Calculated properties

Formula & Symmetry & Case & Functional & Result \\
\hline
Tl₂SbF₅ & Cmcm & - & PBE & theoretical least direct gap 3.69 eV \\
KCo₂F₆ & F4̄3m & element: Co & r²SCAN+U+V & mean U by linear response in r2SCAN 6.37 eV; mean V to the ligands by linear response in r2SCAN 1.12 eV \\